Computed values

We ran PBEsol + spin-orbit coupling + Landauer transport on the Σ9 (771)/(-5-57)[1-10] asymmetric tilt grain boundary in fcc Au (remark: the same calculation in r2SCAN missed its lab check; a lower structure may exist; may depend on the cell's size) and found that its Sharvin-corrected specific resistance is 0.403 fΩ m², its mean reflection coefficient for electrons arriving from the (771) grain is 28.1 %, its mean reflection coefficient for electrons arriving from the (-5-57) grain is 23.9 % and its ballistic Landauer conductance per unit area is 0.6455 ×10¹⁵ S/m².

When the Σ9 (552)/(-1-12)[1-10] asymmetric tilt grain boundary in CsCl-type IrAl is calculated with LAK + Landauer transport (remark: the same calculation in r2SCAN missed its lab check on pure metals' clean boundaries; may not be converged), the Sharvin-corrected specific resistance is 14.9 fΩ m², the average electron reflection coefficient is 80.8 % and the ballistic Landauer conductance per unit area is 0.05413 ×10¹⁵ S/m².